a Ba$_{3}$MgS$_{3}$Te$_{2}$(10$\bar{1}$0) slab [P6$_{3}$/m] was studied in r²SCAN, where its ionization potential equals 3.60 eV.
BaO$_{6}$PbTi$_{2}$ [R3m] was studied in r²SCAN, where its energy of formation equals -2.97 eV per atom.
Ba$_{3}$O$_{12}$Sc$_{2}$SrTa$_{2}$ [P2$_{1}$/m] was studied in r²SCAN, where its volume equals 13.8 Å³ per atom.
Within r²SCAN+rVV10, Rb8In27Sb19 [R3m] is found to have an energy of formation of -0.33 eV per atom.
Within GGA-PBEsol, BaHgS$_{2}$ [I4/mcm] is found to have a bulk modulus of 52 GPa.
Be$_{2}$MgSe$_{3}$ [Cc] was studied in r²SCAN, where its lattice thermal conductivity along a at 300 K by the Boltzmann equation in r2SCAN equals 20.03 W/(m K), its lattice thermal conductivity along b at 300 K by the Boltzmann equation in r2SCAN equals 18.99 W/(m K), its lattice thermal conductivity along c at 300 K by the Boltzmann equation in r2SCAN equals 19.29 W/(m K), its free path beyond which half of the heat is carried at 300 K by the Boltzmann equation in r2SCAN equals 153.3 nm, its mean lattice thermal conductivity with one isotope of each element at 300 K by the Boltzmann equation in r2SCAN equals 21.54 W/(m K) and its share of the heat-carrying phonons' scattering that is by four-phonon collisions at 300 K by the Boltzmann equation in r2SCAN equals 6.3 %.
Within r²SCAN+U, Be$_{4}$CuFO$_{4}$ [P$\bar{3}$m1] is found to have a net moment of 0.00 μB per atom.
FeMo2O4 [I41/amd] was studied in r²SCAN+U, where its energy of formation equals -1.80 eV per atom.
Within r²SCAN, Ti8Ta5N15 [P-1] is found to have a mean ε2 of the transitions between bands from 800 to 2500 nm of 52.5, a mean absorption of a small sphere in water from 700 to 1350 nm of 3.8 μm² per μm³ and a mean absorption of a small sphere in water from 400 to 700 nm of 33.3 μm² per μm³.
Cl$_{2}$Cs$_{6}$F$_{32}$OReTa$_{5}$ [P1] was studied in r²SCAN+rVV10, where its density equals 4.96 g/cm³, its energy above competing phases equals 37 meV/atom and its cohesive energy equals 5.18 eV/atom.
Within r²SCAN with the gap of HSE06, with independent particles, Bi2O2Se [I4/mmm] is found to have a film's extinction coefficient k at 365 nm of 1.37 and a film's refractive index n at 365 nm of 4.10.
Within r²SCAN+U, F$_{6}$K$_{2}$NaW [Fm$\bar{3}$m] is found to have a density of 4.29 g/cm³ and an energy above competing phases of 2 meV/atom.
Within r²SCAN, AlBeNO$_{3}$Si [P2$_{1}$/m] is found to have an energy of formation of -2.65 eV per atom.
Mg3ZnSi3As6Se [R3] was studied in r²SCANh, where its energy of formation equals -0.52 eV per atom.
Mn5Si3-type Si$_{3}$Ti$_{5}$ was studied in r²SCAN, from the Fermi surface, where its mean plasma frequency equals 2.58 eV.
Within HSE, BeSnSb2 [I-42d] is found to have a calculated least direct gap of 0.79 eV.
an AlCo$_{2}$Rh$_{3}$S$_{8}$(02$\bar{2}$1) slab [R$\bar{3}$m] was studied in r²SCAN+rVV10, where its surface energy equals 1.27 J/m².
Ag$_{3}$NO$_{3}$Se [R3c] was studied in AMSET without the carriers' screening of phonons (r²SCAN's bands fitted to HSE06's, with spin-orbit coupling), where its share of polar phonons in the pure crystal's scattering of holes at 600 K equals 90 %, its ratio of the best axis's peak power factor with holes at 600 K by AMSET to the worst axis's at that doping equals 1.9, its peak power factor with holes at 600 K by AMSET along the best axis equals 5.4 μW/(cm K²), its conductivity with 10¹⁹ holes per cm³ at 600 K by AMSET equals 2 S/cm and its mobility with 10¹⁹ holes per cm³ at 600 K by AMSET equals 1 cm²/(V s).
Within r²SCAN+rVV10, Cl$_{2}$NiSe$_{4}$W$_{2}$ [P$\bar{3}$m1] (remark: the magnetic order is undecided) is found to have a largest atomic moment of 1.57 μB, a magnetisation of 0.13 T and a lead of parallel spins over the best other order of 0.0 meV per magnetic atom.
Within r²SCAN, P$_{3}$PaSr$_{2}$ [C2/m] is found to have an energy of formation of -1.43 eV per atom.
Ir$_{3}$OsP$_{3}$Se$_{2}$Te$_{3}$ [R3] was studied in r²SCAN+rVV10, where its bulk modulus equals 170 GPa.
Within GGA-PBEsol, C$_{3}$Nb$_{3}$Ti [Pm$\bar{3}$m] is found to have a bulk modulus of 272 GPa.
As$_{7}$GeSn$_{6}$ [R$\bar{3}$] (spin-orbit: if heavy) was studied in Eliashberg theory (on r²SCAN's linear response, with PBEsol's spin-orbit correction), where its coherence length without defects in r2SCAN, with any correction for spin-orbit coupling equals 265 nm, its spread of the superconducting gap over the Fermi surface in r2SCAN, with any correction for spin-orbit coupling equals 25 % and its product of λ and the phonons' mean square energy in r2SCAN, with any correction for spin-orbit coupling equals 121 meV².
Within r²SCAN, Mo$_{3}$Ta [Imma] is found to have a density of 12.05 g/cm³, an energy above competing phases of 1 meV/atom, a cohesive energy of 6.35 eV/atom and a states at Fermi level of 0.40 per eV per atom.
La$_{2}$O$_{5}$Ti [P2$_{1}$/c] was studied in GGA-PBEsol, where its energy of formation equals -3.42 eV per atom.
Within HSE, Ca$_{3}$O$_{8}$Sc$_{4}$ [R$\bar{3}$m] is found to have a volume of 12.6 Å³ per atom.
Within r²SCAN, Ni2GeSi [P21/m] is found to have a bulk modulus of 163 GPa.
Within r²SCAN, with independent particles, Ge$_{5}$Ir$_{4}$Te$_{3}$ [P1] is found to have a film's extinction coefficient k at 193 nm of 2.57, a film's refractive index n at 193 nm of 1.60 and a thickness for an optical density of 3 at 193 nm of 42 nm.
GaO$_{3}$Rh [P6$_{3}$/mmc] was studied in DD-RSH-CAM with spin-orbit coupling, where its calculated excess of the least direct gap over the band gap by DD-RSH-CAM equals 0.02 eV.
AlGe$_{3}$Ru$_{4}$ [P4/mmm] was studied in r²SCAN, where its density equals 9.99 g/cm³, its energy above competing phases equals 20 meV/atom, its cohesive energy equals 5.43 eV/atom and its states at Fermi level equals 0.20 per eV per atom.
Within Boltzmann equation in the hybrid HSE06, Ni$_{2}$O$_{4}$Si [Fd$\bar{3}$m] (temperature: 300, grain: 20) (remark: without scattering by spins) is found to have a mean lattice thermal conductivity at 300 K by the Boltzmann equation in HSE06 of 25.94 W/(m K), a lattice thermal conductivity in its worst direction at 300 K by the Boltzmann equation in HSE06 of 25.94 W/(m K), a ratio of the best direction's lattice thermal conductivity to the worst's at 300 K by the Boltzmann equation in HSE06 of 1.00 and a mean lattice thermal conductivity in HSE06 at 300 K in grains of 20 nm of 6.8 W/(m K).
Within HSE, Bi$_{2}$S$_{2}$Se [R$\bar{3}$m] is found to have a calculated band gap of 1.35 eV.